First-principles data

At the r²SCAN level, La₂NiBi [Pnma] shows a max. atomic moment of 0.07 Bohr magnetons, a saturation magnetization of 0.00 T and an absolute value of the spin polarization at EF of 0.00 %.
At the r2SCAN+rVV10 level, the (130) facet of CsLa₂CuSe₄ [Cmcm] shows a surface energy γ of 0.48 J/m2.
At the r²SCAN level, Ti₃Cu₄Al₂ [P6₃/mcm] shows a G of 73 GPa and a modulus of elasticity of 185 GPa.
According to r²SCAN, LaBi₃Te₆ [P2₁/m] has a calculated band gap of 0.93 eV.
According to the study of doping limits (r2SCAN+rVV10, against HSE06's band edges), Ba₃As₄ [Fdd2] has a depth of the n-type pinning level below the bottom of the conduction band of -0.44 eV and a Fermi-level limit for hole doping, measured upward from the top of the valence band of -0.28 eV.
At the r2SCAN+rVV10 level, the (110) facet of Ca₃Bi₂O [Pbam] shows a surface energy γ of 0.61 J/m2.
According to r²SCAN, a neutral vacancy on the nitrogen sublattice in MgHf₄N₅ [I4/m] has a ΔM_tot per vacancy of 0.00 Bohr magnetons.
At the GGA-PBEsol level, Ta₆₃NbN₆₄ [Fm3̄m] shows a cell volume per atom of 10.5 Å³/atom.
According to r2SCAN+U, CsCu(SO₄)₂ [C2/m] has a mass density of 3.63 g/cm³ and an energy relative to the most stable decomposition products of 44 meV/atom.
According to RPBE, the (112̄) facet of Rh₇Sn₃ [C2/m] (remark: on (11−2), O next to Sn, H to Rh) has a RPBE energy of H₂O fragments coadsorbed on neighboring sites of 0.36 eV.
At the r²SCAN level, the (101) facet of Ta₉VO₂₅ [I4̄] shows a surface energy γ of 1.02 J/m2.
At the r²SCAN level, the (121) facet of zeta-Fe2N-type vanadium hemicarbide shows a surface energy γ of 3.12 J/m2.
At the r2SCAN+rVV10 level, CuAlSnS₄ [Imma] shows a mass density of 4.27 g/cm³, an energy relative to the most stable decomposition products of -16 meV/atom and a cohesive energy per atom of 4.17 eV atom⁻¹. In experiments on CuAlSnS4 (α, cubic), the density is 4.08 g/cm³ (direct density measurement).
At the r²SCAN level, interstitial O in LaTi2Rh2 [I4/mmm] shows a binding energy (BE) of one additional O atom of 3.78 eV, a volume change on inserting one O atom of 4.6 Å³ and a net cell magnetic moment change ΔM for one added O atom of 0.00 Bohr magnetons.
At the r²SCAN level, Sr₂(O₂)F₂ [C2/m] shows a G of 34 GPa and a modulus of elasticity of 89 GPa.
At the r2SCAN+rVV10 level, ScInS₃ [I4₁/amd] (elements: metals) shows a lowest E_f (antisite pair) of -0.06 eV.
At the r2SCAN+rVV10 level, zinc-blende indium monobismuthide shows a G of 16 GPa and a modulus of elasticity of 43 GPa.
At the RPBE level, the (201̄) facet of SrAg₃As₂ [C2/m] shows a ΔE_O (RPBE) of 0.394 eV, an adsorption energy of OOH calculated with the RPBE functional of 2.84 eV and a RPBE adsorption energy difference ΔE_O − ΔE_OOH of -2.45 eV.
According to r2SCAN+rVV10, the (001) facet of PdCd₈In₁₅Ge₈As₃₂ [I4̄] has a surface energy γ of 0.89 J/m2.
According to r2SCAN+rVV10, the (112̄0) facet of Pd₂BiTe [P6̄m2] has a surface energy γ of 0.87 J/m2.
According to r2SCAN+rVV10, the (010) facet of Hg₂CdSeS₂ [Cmc2₁] (remark: perhaps lowered by a distortion) has a surface energy γ of 0.35 J/m2.
At the r²SCAN level, Ca₂AgIn [Pmma] shows a formation energy of -0.43 eV atom⁻¹.
At the GGA-PBEsol level, CaLa₈Sc₇O₂₄ [P1̄] shows a bulk elastic modulus of 156 GPa.
At the r²SCAN level, Pt₂TiSi [Pnma] shows a mass density of 12.74 g/cm³, an energy relative to the most stable decomposition products of 80 meV/atom, a cohesive energy per atom of 6.09 eV atom⁻¹ and a DOS at EF of 0.35 per eV per atom.